Computed values

GaAlSb₂ (P-4m2), W-for-Al substitution, an ordered alloy; r²SCAN+rVV10 with HSE06 band edges; zero-phonon energy for hole capture at a centre of charge 0: 0.65 eV; Franck-Condon shift dFC for capture of a hole by a center of charge 0: 0.05 eV; luminescence band width at 300 K for capture of a hole by the defect with charge 0: 0.12 eV
sphalerite zinc telluride, Nb-for-Zn substitution; r²SCAN+rVV10 with HSE06 band edges; zero-phonon energy for hole capture at a centre of charge 0: 1.46 eV; Franck-Condon shift dFC for capture of a hole by a center of charge 0: 0.28 eV; average phonon energy for hole capture in charge state 0: 15 meV; lower limit on the Huang–Rhys factor for hole capture by a center of charge 0: 19.1; ΔEb (classical, nonradiative hole capture, q = 0): 1.21 eV; luminescence band width at 300 K for capture of a hole by the defect with charge 0: 0.29 eV
α-germanium monoselenide, P-for-Ge substitution; r²SCAN+rVV10 with HSE06 band edges (remark: this method missed its lab check on levels); zero-phonon energy for hole capture at a centre of charge -1: 0.71 eV
InAlP₂ (P-4m2), Au-for-In substitution; HSE06; zero-phonon energy for hole capture at a centre of charge -2: 1.23 eV; Franck-Condon shift dFC for capture of a hole by a center of charge -2: 0.17 eV; average phonon energy for hole capture in charge state -2: 37 meV; lower limit on the Huang–Rhys factor for hole capture by a center of charge -2: 4.4; ΔEb (classical, nonradiative hole capture, q = -2): 1.73 eV; vertical emission energy for radiative hole capture by the -2 state: 1.07 eV
cristobalite-like GeSe2 (I-42d), Nb on Ge's site; r²SCAN+rVV10 with HSE06 band edges (remark: this method missed its lab check on levels); E_ZPL (electron capture, initial charge +1): 1.50 eV; dFC (electron capture, initial charge state +1): 0.15 eV; average phonon energy for electron capture in charge state +1: 27 meV; Huang–Rhys factor (lower bound) for electron capture in the +1 charge state: 5.7; classical electron capture barrier ΔEb (initial charge +1): 2.96 eV; spectral width of the emission at T = 300 K (e⁻ capture, initial q = +1): 0.22 eV
alpha-beryllia, Pb-for-Be substitution; HSE06; E_ZPL (electron capture, initial charge +1): 5.91 eV; dFC (electron capture, initial charge state +1): 1.18 eV; average phonon energy for electron capture in charge state +1: 100 meV; Huang–Rhys factor (lower bound) for electron capture in the +1 charge state: 11.7; classical electron capture barrier ΔEb (initial charge +1): 4.74 eV; free-to-bound emission peak (radiative electron capture, initial q = +1): 4.73 eV
hafnon (hafnium orthosilicate), Ce-for-Hf substitution; r²SCAN with HSE06 band edges (remark: may be too deep; not checked against measurements); zero-phonon energy for hole capture at a centre of charge -1: 4.10 eV; Franck-Condon shift dFC for capture of a hole by a center of charge -1: 0.95 eV; average phonon energy for hole capture in charge state -1: 88 meV; lower limit on the Huang–Rhys factor for hole capture by a center of charge -1: 10.8; ΔEb (classical, nonradiative hole capture, q = -1): 2.60 eV; luminescence band width at 300 K for capture of a hole by the defect with charge -1: 0.70 eV
YAG (Y3Al5O12) (Ia-3d), Fe on Y's site; DD-RSH-CAM (remark: this method missed its lab check on levels); zero-phonon energy for hole capture at a centre of charge -1: 4.52 eV; Franck-Condon shift dFC for capture of a hole by a center of charge -1: 1.37 eV; average phonon energy for hole capture in charge state -1: 63 meV; lower limit on the Huang–Rhys factor for hole capture by a center of charge -1: 21.6; ΔEb (classical, nonradiative hole capture, q = -1): 1.83 eV; vertical emission energy for radiative hole capture by the -1 state: 3.16 eV
PZT 50/50 (R3m), Pt at an interstitial site; HSE06 (remark: a lower state may be missing; a charge may not be stable; this method missed its lab check on levels); E_ZPL (electron capture, initial charge +3): 2.78 eV; dFC (electron capture, initial charge state +3): 0.60 eV; average phonon energy for electron capture in charge state +3: 44 meV; classical electron capture barrier ΔEb (initial charge +3): 2.00 eV; free-to-bound emission peak (radiative electron capture, initial q = +3): 2.19 eV; spectral width of the emission at T = 300 K (e⁻ capture, initial q = +3): 0.46 eV
MgZnO₂ (Pmc2₁), Cu-for-Zn substitution, an ordered alloy; HSE06 (remark: this method missed its lab check on levels); E_ZPL (electron capture, initial charge +1): 3.24 eV; dFC (electron capture, initial charge state +1): 0.89 eV; average phonon energy for electron capture in charge state +1: 73 meV; Huang–Rhys factor (lower bound) for electron capture in the +1 charge state: 12.2; classical electron capture barrier ΔEb (initial charge +1): 1.54 eV; free-to-bound emission peak (radiative electron capture, initial q = +1): 2.35 eV
Ga7AlAs8 (F-43m), Fe on Ga's site, an ordered alloy, on the 24g site with 4 As neighbours at a mean 2.46 Å; r²SCAN with HSE06 band edges (remark: this method missed its lab check on levels); E_ZPL (electron capture, initial charge 0): 0.75 eV; dFC (electron capture, initial charge state 0): 0.08 eV; spectral width of the emission at T = 300 K (e⁻ capture, initial q = 0): 0.16 eV
rhombohedral LAO, In-for-Al substitution; HSE06; E_ZPL (electron capture, initial charge +1): 5.27 eV; dFC (electron capture, initial charge state +1): 1.08 eV; average phonon energy for electron capture in charge state +1: 61 meV; Huang–Rhys factor (lower bound) for electron capture in the +1 charge state: 17.7; classical electron capture barrier ΔEb (initial charge +1): 4.04 eV; free-to-bound emission peak (radiative electron capture, initial q = +1): 4.19 eV
cubic STO, Au at an interstitial site; r²SCAN with HSE06 band edges (remark: a lower state may be missing); zero-phonon energy for hole capture at a centre of charge +1: 1.85 eV; Franck-Condon shift dFC for capture of a hole by a center of charge +1: 1.15 eV; ΔEb (classical, nonradiative hole capture, q = +1): 0.10 eV
Ga₃AlP₄ (P-43m), Pd-for-Al substitution, an ordered alloy; DD-RSH-CAM; E_ZPL (electron capture, initial charge 0): 1.46 eV; dFC (electron capture, initial charge state 0): 0.21 eV; average phonon energy for electron capture in charge state 0: 29 meV; Huang–Rhys factor (lower bound) for electron capture in the 0 charge state: 7.5; classical electron capture barrier ΔEb (initial charge 0): 1.80 eV; free-to-bound emission peak (radiative electron capture, initial q = 0): 1.24 eV
tungstenite (tungsten disulphide) (P6₃/mmc), K-for-W substitution; HSE06 (remark: not converged with the cell's size; a lower state may be missing); E_ZPL (electron capture, initial charge -1): 0.80 eV
zinc blende ZnS, Sn-for-Zn substitution; HSE06; E_ZPL (electron capture, initial charge +2): 1.77 eV; dFC (electron capture, initial charge state +2): 0.67 eV; average phonon energy for electron capture in charge state +2: 40 meV; Huang–Rhys factor (lower bound) for electron capture in the +2 charge state: 16.7; classical electron capture barrier ΔEb (initial charge +2): 0.44 eV; free-to-bound emission peak (radiative electron capture, initial q = +2): 1.09 eV